## bare alpha-Al2O3 (0001), Hf atom (in HfI3; bonded to 3 I, and to 3 O of the surface) of reacted HfI4 (split into HfI3 (on Al and O) and I (on Al)), adsorbed at a surface density of 0.73 × 10¹⁴ per cm²
PBEsol ΔSCF on r²SCAN+rVV10 geometries results
remark: not checked against measurements; other products may be lower; less sure, as electrons probably drifted into a level that the hole pulls down; less sure for a transition metal in a compound
Hf 4f7/2 binding energy shift relative to Hf bonded to 4 I in gas-phase HfI4: -0.58 eV

## deprotonation of aqueous [Cr(C3H4N2)(H2O)5]³⁺ to give [Cr(C3H4N2)(OH)(H2O)4]²⁺ and H⁺, ligand, in any protonation state: pyrazole
PBE0-D3(BJ)/SMD//B3LYP-D4 with no outer waters and a literature proton hydration energy results
remark: the same calculation in ωB97M-V/SMD missed its lab check; the method's mean absolute error on like measurements is 4.1 log units
ionisation constant pKa at 25 °C: -3.0

## F-43m GaAs containing 8.1×10²⁰ cm⁻³ of Sn_Ga defects (3.7% of Ga sites), neutral dopants in a periodic supercell, undoped r2SCAN lattice parameters, without SOC
r²SCAN results
remark: not checked against measurements
free-electron count per dopant: 1

## N on O's site in amorphous In-Ga-Zn oxide (In:Ga:Zn = 10:1:1), at an O site originally bonded to In at 2.07 Å, In at 2.10 Å, In at 2.16 Å
HSE06 (relaxed in HSE06) results
remark: a learned potential made the glass; not checked against measurements, and a related check on crystals missed; one site in one model
effective correlation energy U_eff: 1.13 eV

## amorphous In-Zn oxide (In:Zn = 1:3), Zn atom (bonded to 4 O; 3.51 Å from the defect) at an O vacancy holding one H (charge +1; as H on metal; the missing O was bonded to 1 In and 3 Zn; nearest metals Zn at 1.9 Å, In at 2.1 Å, Zn at 2.3 Å, Zn at 2.8 Å and Zn at 3.2 Å)
HSE06 on r²SCAN geometries results
remark: such values missed their lab check; a learned potential made the glass
QCC C_Q for Zn-67: 18.1 MHz

## the C54 TiSi2(001) / 7 atomic planes of N-terminated rock-salt TaN(111) / C54 TiSi2(001) junction, listed from the bottom up, matched at 3:7:3 surface cells, strained by up to 0.4%, each crystal's close-packed rows turned from the last one's by 18° then 18°, with a the shortest axis and c the longest
LAK + Landauer transport results
remark: the same calculation in r2SCAN missed its lab check on sharp joins of pure metals; an idealized interface
areal resistance: 3.82 fΩ m²
electron reflection coefficient R (mean): 67.5 %
specific Landauer conductance (per unit area): 0.1768 ×10¹⁵ S/m²

## net deposition reaction Ni(CO)4 (g) + 2 SiH2I2 (g) -> NiSi2 (s) + 4 CO (g) + 2 H2 (g) + 2 I2 (g)
ωB97M(2) with measured sublimation enthalpies and rev-vdW-DF2's formation energy of the solid results
remark: the same calculation in ωB97M-V missed its lab check
ΔH(298 K) of reaction: 5.58 eV

## N2 adsorbed on Ir(211)
detailed balance with unit sticking on optB88-vdW//rev-vdW-DF2 results
remark: the same calculation in rev-vdW-DF2 missed its lab check on binding energies
log10 of the desorption rate constant in s⁻¹ at 200 °C: 5.7
log10 of the desorption rate constant in s⁻¹ at 300 °C: 7.3
log10 of the desorption rate constant in s⁻¹ at 400 °C: 8.4